When a complex of Hf-site Lu and O-site S (LuHf–SO) in baddeleyite-type hafnia (charge -1, on the O site with 3 Hf at 2.04 to 2.14 Å, atom: Hf with 6 O at 2.05 to 2.28 Å and 1 S at 2.37 Å, 2.4 Å from the defect) is calculated with PBEsol ΔSCF on r2SCAN geometries (remark: such values missed their lab check, which had only other elements; the frozen core may make Hf's shifts 10 to 20% too large), the Hf 4f BE shift vs. pristine crystal is -0.46 eV.
We ran RPBE on rescaled r2SCAN geometries on an excess fluorine atom in a-Hf41Si11N48 (average over simulation cells, lowest-energy site half occupied, in equilibrium with F2 treated as an ideal gas) (remark: not checked against measurements; a most stable site has a host atom moved to another place, and a lower one may have been missed; a learned potential made the glass) and found that its decimal logarithm of the gas-phase pressure in bar at 25 °C is -148.0, its decimal logarithm of the gas-phase pressure in bar at 100 °C is -116.6 and its decimal logarithm of the gas-phase pressure in bar at 400 °C is -61.1.
We ran r2SCAN on HSE06 geometries on a complex of O-site F and Hf-site Y (FO–YHf) in HfZrO4 (HZO) (Pc, #7) (polar orthorhombic phase, Hf and Zr in alternate (001) planes, charge -1, spin 1/2, on the O site with 1 Hf and 2 Zr at a mean 2.11 Å, about C1 symmetry, nucleus: Zr with 6 O at 2.11 to 2.39 Å and 1 F at 2.18 Å, with the most spin) (remark: hardly checked against measurements for such a metal; this charge is never the stable one; the orbital term is left out, and may be large; the isotropic part lacks core polarization; in a test radical the isotropic part was over 25% off the all-electron value) and found that its ⁹¹Zr anisotropic hyperfine coupling constant b (A∥ = a + 2b) is -11.1 MHz.
We ran r2SCAN with a full core hole on an O atom (neighbours In at 2.11 Å (which has 5 O), In at 2.16 Å (5 O), In at 2.19 Å (6 O), In at 2.31 Å (6 O); 2.42 Å from the defect) at an O vacancy (charge 0; the missing O was bonded to 4 In; nearest metals In at 2.0 Å, In at 2.0 Å, In at 2.5 Å, In at 2.6 Å and In at 3.3 Å) in a-InZnO (In:Zn = 2:1) (1 eV broadening, energies calibrated against the measured ZnO peak) (remark: such values missed their lab check; a learned potential made the glass; it may ionize in a larger cell; includes a lasting rearrangement of the glass) and found that its oxygen K-edge XAS onset (0.25 Mb cross-section threshold) is 531.35 eV, its absorption-weighted mean photon energy ⟨E⟩ at the O K edge from 528 to 548 eV is 538.08 eV, its energy of the 1st of 3 peaks in the oxygen K-edge X-ray absorption spectrum is 533.2 eV, its energy of the 2nd of 3 peaks in the O K-edge XANES is 537.3 eV and its energy position of peak 3 of 3 in the O K-edge absorption spectrum is 539.5 eV.
We ran RPBE//rev-vdW-DF2 on the reaction MoH2Cp2* → MoHCp2* + H* on Si-terminated Mo5Si3(110) (remark: this method puts whole depositions too far uphill) and found that its surface reaction energy ΔE, each adsorbate in its own cell is -0.79 eV.
We ran TASK on vacant O site near the boundary between non-crystalline HfO2 and non-crystalline Al2O3 (site with 1 Al and 2 Hf neighbors in amorphous HfO2, 0.9 Å away from interface 1) (remark: one site in one model; shallow levels aren't counted; the defect moves or rebonds away from this site; a lower structure may be missing) and found that its energetically favored charge state with the Fermi level at the top of the valence band of amorphous HfO2 is 2 e and its q(E_F = E_CBM), a-HfO2 is 0.00 e.
When the gas-phase reaction of IrF6 with CH3C(O)OH to form Ir(CH3C(O)O)F5 by proton transfer and HF elimination is calculated with PBE0-D3(BJ)//ωB97X-D3(BJ) (remark: the same calculation in ωB97M-V missed its lab check on activation energies; strong spin-orbit coupling is left out), the ΔH‡ for the quartet channel at T = 298 K referenced to the isolated reactants is 132.5 kJ mol⁻¹.
When aqueous [La(C4H5O6)(H2O)7]²⁺ (square antiprismatic, singlet, ligand bound by 1 carboxyl O, protonated at alcohol O ×2 and carboxyl O; ligand, in any protonation state: L-tartrate) is calculated with ωB97M-V/SMD//B3LYP-D4 with no outer waters, the highest occupied molecular orbital (HOMO) energy is -10.324 eV, the energy of the lowest unoccupied molecular orbital (which may be diffuse) is 0.320 eV, the solvation energy ΔE_solv in implicit solvent is -984.3 kJ mol⁻¹ and the electric dipole moment μ (centre-of-mass origin) is 14.88 D.
We ran r2SCAN molecular dynamics on one impact of a neutral 25 eV Ar atom on Br-terminated Si(100)-(2×1) (one Br per dimer atom) (normally incident, offset 0.1 Å from the centre of the widest interatomic gap at the top, straight-line path 1.90 Å from one Si 1.2 Å below the top and 0.15 Å from a second Si 2.5 Å below the top, T_s = 0 K, depth positive into the host from its highest atom, negative above) (remark: the slab is thin for this impact; one trajectory, not a mean) and found that its depth z of the projectile 37.5 fs into the simulation is -1.12 Å, its depth z of the projectile 43.6 fs into the simulation is -0.48 Å, its depth z of the projectile 62.7 fs into the simulation is 1.15 Å, its depth z of the projectile 75.9 fs into the simulation is 1.46 Å, its depth z of the projectile 241.4 fs into the simulation is 2.56 Å and its depth z of the projectile 400 fs into the simulation is 4.02 Å.
When the reaction O-H* + In(NMe2)3 → O-In(NMe2)2* + HNMe2 (first ligand exchange) on hydroxylated β-Ga2O3(010), with 5.8 terminal OH and 5.8 bridging OH per nm² (1.37 nm² cell) is calculated with rev-vdW-DF2//r2SCAN+rVV10 (remark: r2SCAN+rVV10 missed its lab check on barriers; a barrierless path may exist; a more strongly bound state lies off this path), the transition-state energy relative to the adsorbed state is 0.24 eV.
When the band of the symmetric N-H stretch of weakly hydrogen-bonded NH2 bonded to Hf and Si (the lower in wavenumber of 2 such; one mode per cell) at the reacting site before the step N-HfCl(NH2)2* + NH3 → N-Hf(NH2)3* + HCl (earlier: HfCl4 binds at N-H and loses Cl as HCl, then NH3 replaces the grafted group's Cl with NH2, releasing HCl (twice)) on β-Si3N4(0001) with 6.0 NH2/nm² and 6.0 NH/nm² (cell area 1.5 nm²) is calculated with r2SCAN+rVV10 (remark: not checked against measurements), the infrared intensity per cell for polarization perpendicular to the surface is 25 km/mol.
We ran harmonic transition-state theory on RPBE//rev-vdW-DF2 on the reaction SiCl3N(C(CH3)(NCH3))(CH3)* → Me-amd* + SiCl3* on Sc/Si-terminated ScSi(010) (axes c < a < b) (Me-amd: N,N'-dimethylacetamidinate) (remark: only an estimate, as no saddle converged; a reactant or product has no intact minimum) and found that its common logarithm of the rate constant of the back reaction in s⁻¹ per site, at 300 °C and unit coverages is -9.4.
We ran LC-ωPBE-D3(BJ)/SMD//B3LYP-D4 with no outer waters on the aqueous conversion of [MoO2(C6H4O2)(C6H5O2)(H2O)]⁻ (distorted octahedral, singlet, ligand bound by 3 phenolic O, protonated at phenolic O) to [MoO(C6H4O2)2(OH)]⁻ (octahedral, singlet, ligand bound by 4 phenolic O) (balanced by liquid water; ligand, in any protonation state: catecholate) (remark: not checked against measurements) and found that its standard free energy change ΔG° at 25 °C is 20.3 kJ mol⁻¹.
We ran r2SCAN meta-GGA on GaP (F-43m) with Si on 3.12% of the P sites (7.7×10²⁰ cm⁻³) (periodic array of neutral dopants, at the undoped r2SCAN lattice, no spin-orbit coupling) (remark: the same calculation in HSE06 missed its lab check) and found that its calculated bandgap shift upon doping, measured between the host-like band edges is -0.120 eV.
We ran collision-limit rate theory on r2SCAN-D4//ωB97X-D3(BJ) on the gas-phase reaction RhCl2F + HF → RhClF2 + HCl (remark: the same calculation in ωB97M-V missed its lab check on rates; no saddle was found, and the real rate may be far lower) and found that its upper bound on log10 k_HPL at 100 °C (k in cm³/molecule/s) is -16.5, its upper bound on log10 k_HPL at 200 °C (k in cm³/molecule/s) is -15.0, its upper bound on log10 k_HPL at 300 °C (k in cm³/molecule/s) is -14.0 and its upper bound on log10 k_HPL at 400 °C (k in cm³/molecule/s) is -13.3.
We ran HISS on a complex of Ga-site Fe and a Ga vacancy defect (FeGa–VGa) in GaN (gallium(III) nitride) (total magnetization (μB): 3 for q = +1, 2 for q = 0) (remark: the spin is unsure; may be a broken-symmetry spin state; the carrier's state changes on the way, so the curve is extrapolated; the carrier changes its orbital on the way; from an extrapolated curve; such barriers missed their lab check, and real ones can be far lower) and found that its height of the crossing point above the initial-state minimum in the configuration coordinate diagram, electron capture at q = +1 is 1.97 eV.
When W(NtBu)2(NMe2)2 adsorbed on hydroxylated wurtzite ZnO(0001), with 5.6 bridging OH per nm² (adsorbed as the whole molecule, 0.69 per square nanometre) is calculated with r2SCAN+rVV10 (remark: the slab has an unscreened polarization field; a bond of the surface opens), the length of the shortest adsorbate-to-surface N-Zn bond is 2.03 Å, the length of the shortest adsorbate-to-surface W-O bond is 1.86 Å, the largest-magnitude change in W-N bond length on adsorption (signed) is 0.287 Å, the largest-magnitude change in C-N bond length on adsorption (signed) is 0.045 Å and the largest-magnitude change in C-H bond length on adsorption (signed) is 0.017 Å.
We ran a mean-field microkinetic model on rev-vdW-DF2 (worse than guessing on published processes) on thermal ALD of Ru on Ru(0001) from RuF5, then H2 (doses: 10 Pa for 2 s then 100 Pa for 10 s, with 5 s purges) (remark: this model missed its lab check; no growth of Ru; that may be false, as this functional puts deposition too far uphill; a gap in growth may be false, as a full layer can jam in the model) and found that its net GPC (Ru, 300 °C) is 0.020 atoms/nm².
We ran one-shot HSE06 on r2SCAN+rVV10 orbitals and geometries on a Pca2_1 HfO2 (010) slab in vacuum (6 cation layers) (polarization along c, 2×1 supercell, unpassivated, 1 Si on Hf sites per 53 Å², in the central layers) (remark: not checked against measurements; the k-mesh can miss a band edge) and found that its ionisation energy at the face with the higher vacuum level before doping is 8.95 eV, its ionisation energy at the face with the lower vacuum level before doping is 8.87 eV, its electron affinity of the surface that had the higher vacuum level before doping is 3.49 eV, its EA on the side with the lower vacuum level before dopant incorporation is 3.40 eV and its calculated band gap (counting any surface states) is 5.5 eV.
When an extra Ca atom in amorphous Ga2O3 (Fermi level at mid-gap) is calculated with DD-PBE0 on r2SCAN geometries (remark: not checked against measurements; a learned potential made the glass), the thermodynamically stable charge state is 2 e.
We ran transition-state theory with Eckart tunneling on PBE0-D3(BJ)//ωB97X-D3(BJ) on the gas-phase reaction of ReF6 with HN(CH3)2 to form Re(N(CH3)2)F5 by proton transfer and HF elimination (remark: the same calculation in ωB97M-V missed its lab check on rates; strong spin-orbit coupling is left out) and found that its common logarithm of the high-pressure limiting rate coefficient in cm³ molecule⁻¹ s⁻¹ at 100 °C is -19.5, its common logarithm of the high-pressure limiting rate coefficient in cm³ molecule⁻¹ s⁻¹ at 200 °C is -18.6, its common logarithm of the high-pressure limiting rate coefficient in cm³ molecule⁻¹ s⁻¹ at 300 °C is -17.9 and its common logarithm of the high-pressure limiting rate coefficient in cm³ molecule⁻¹ s⁻¹ at 400 °C is -17.5.
When a Zn atom (bonded to 4 O; 3.28 Å from the defect) at an O vacancy (charge +2; the missing O was bonded to 2 Ga and 1 Zn; nearest metals Zn at 1.8 Å, Ga at 2.1 Å, Ga at 2.6 Å, Zn at 3.0 Å and Ga at 3.3 Å) in a-GaZnO (Ga:Zn = 2:1) is calculated with r2SCAN meta-GGA (remark: not checked against measurements; a learned potential made the glass; without the cell's charged background, about 0.2 eV higher per unit of positive charge; with the core hole its sign may differ), the Zn 1s binding energy shift in the initial-state approximation, relative to the Zn mean in the pristine film is -0.32 eV and the initial-state chemical shift of the Zn 1s XPS binding energy from the same atom's defect-free value is 0.07 eV.
We ran rev-vdW-DF2 on the surface reaction NiCl2(ads) → NiCl(ads) + Cl(ads) on Al/Ni-terminated NiAl(110) with 22.4 Ni adatoms per nm² (surface cell area 0.94 nm²) (remark: this method missed its lab check on clean surfaces' barriers; the saddle has no imaginary mode on a rigid slab; the surface itself rearranges; the program warned about an electronic state; the layer rearranges into a higher form than its reference, and a lower one may exist; the saddle is mainly another motion than the bond's breaking) and found that its apparent activation energy relative to the gas-phase reactant is -3.75 eV and its ΔE_TS relative to the clean surface (gas-phase reference for both) is -0.88 eV.
We ran r2SCAN+rVV10 on the ligand transfer F* + Zn(C2H5)2 → C2H5* + ZnF(C2H5), which hands C2H5 to a top Al atom (originally bonded to 4 F and 2 O) on amorphous AlOF (1.39 nm² surface cell) (remark: not checked against measurements; one site of one small amorphous model; the ligand ends on another atom; the starting site has a lower form) and found that its net reaction energy including product desorption, relative to the separated reactants is 1.21 eV and its energy change on desorption of the gaseous product is 1.34 eV.
When the aqueous cleavage of the Si-N bond of Si(NH2)3-N(SiH3)2 (a cluster model of silicon nitride) by H2O2 (keeping its O-O bond) (3 further explicit waters, etchant at 1 mol/L, associative path) is calculated with ωB97M-V/SMD//B3LYP-D4 (remark: this method missed its lab check; probably overstates the barrier, as another protonated group would leave first; rough, as its top isn't a saddle; ωB97M-V's Si-N barriers are far below those from measured etch rates), the gas-phase electronic contribution to the activation free energy at 25 °C is 72.9 kJ mol⁻¹, the implicit solvation contribution to the free energy barrier at 25 °C is 15.4 kJ mol⁻¹, the vibrational zero-point term in the activation Gibbs energy at T = 25 °C is -7.8 kJ mol⁻¹, the thermal enthalpy term ΔH‡_therm of the Gibbs energy of activation at 25 °C is 0.4 kJ mol⁻¹ and the ΔG‡ − ΔH‡ at 25 °C (entropic term, −TΔS‡) is -1.9 kJ mol⁻¹.
When the band of the bend of OH bonded to Si (mixed with the Si-O stretch of OH bonded to Si; motion of the slab's own bonds; the 3rd highest in wavenumber of 3 such; 2 modes per cell) at the reacting site before the step Hf-O-H* + TiCl4 → Hf-O-TiCl3* + HCl (earlier: HfCl4 binds at O-H and loses Cl as HCl, then H2O replaces the grafted group's Cl with OH, releasing HCl (three times)) on SiO2(101) (α-cristobalite, 4.9 single silanols/nm²) (cell area 1.6 nm²) is calculated with r2SCAN+rVV10 (remark: not checked against measurements), the infrared intensity per cell for polarization perpendicular to the surface is 78 km/mol.
When the deposition reaction ZrF4 + 4 SiCl4 + 8 H2 → ZrSi2 + 2 SiF2 + 16 HCl (solid ZrSi2, all other species gaseous) is calculated with r2SCAN+rVV10//rev-vdW-DF2 (remark: this method missed its lab check, putting depositions too far uphill), the ΔE_rxn (electronic) is 15.76 eV, the free energy of reaction, ΔG_r, at 200 °C and a partial pressure of 1 bar for each gas is 11.68 eV, the free energy of reaction, ΔG_r, at 300 °C and a partial pressure of 1 bar for each gas is 10.84 eV and the free energy of reaction, ΔG_r, at 400 °C and a partial pressure of 1 bar for each gas is 10.01 eV.
We ran r2SCAN molecular dynamics on the recoil ejection of OH from the surface of GaAs (110) bearing one OH on every topmost Ga atom and one H on every topmost As atom (individual trajectory after a 4.743 eV surface-normal kick toward the vacuum on OH as a whole, linked to the slab by 1 O–Ga bond, its O located 0.49 Å below the uppermost atom, 1.35 nm² cell at 0 K) and found that its height gain of the OH after 7.62 fs is 0.53 Å, its height gain of the OH after 16.37 fs is 1.04 Å, its height gain of the OH after 26.87 fs is 1.51 Å, its height gain of the OH after 41.87 fs is 2.03 Å, its height gain of the OH after 59.87 fs is 2.53 Å and its height gain of the OH after 80.87 fs is 3.00 Å.
When substitutional Si on the C site near the interface of SiO2 on the polar faces of 4H-SiC, model 3 (4H-SiC(0001)/SiO2, Si face, interface 1, 3.8 Å inside the SiC, site coordination 4 Si) is calculated with HSE06 hybrid DFT (remark: one site in one model; this method missed its lab check), the ε_vert(+1 → 0) − E_VBM of 4H-SiC is 0.69 eV, the reorganization energy in the final charge state, q = +1 → 0 is 0.41 eV, the ε_vert(0 → +1) − E_VBM of 4H-SiC is -0.04 eV, the reorganization energy in the final charge state, q = 0 → +1 is 0.32 eV and the mass-weighted distortion ΔQ (+1/0) is 1.0 amu^½ Å.
When Al-site Ru (RuAl) in AlN (aluminum nitride) (charge -1, spin 1, about C3v symmetry, nucleus: Al with 4 N at 1.82 to 1.90 Å, 3.15 Å from the atom with the most spin, mean of 6 alike) is calculated with r2SCAN on HSE06 geometries (remark: the ground state is unsure), the ²⁷Al C_Q is -5.38 MHz and the spin density integrated over the atom's Voronoi cell is 0.020 electrons.
When the recoil ejection of Si from the surface of bare 4H-SiC(11-20) (T = 0 K, cell area A = 1.07 nm², outward recoil ⊥ surface, Si bound to 3 substrate C atoms, height −0.23 Å relative to the topmost atom) is calculated with PBEsol on r2SCAN geometries (remark: not checked against measurements), the rigid dissociation energy for loss of neutral Si (no atoms relaxed) is 11.55 eV.
We ran r2SCAN meta-GGA on Si solute at the Ir(111)∥bcc-Ta(110) CSL interface (1 solute per 0.77 nm², 6:5 surface unit cell match, twist angle 19.5°, Ta strain 0.8% and -1.3%) (remark: not checked against measurements; an idealized interface, with no sites tried inside the Ta; the conductor would break within itself first) and found that its E_seg,FS (solute, bulk Ir substitutional site to Ir fracture surface, negative if bound) is -0.93 eV.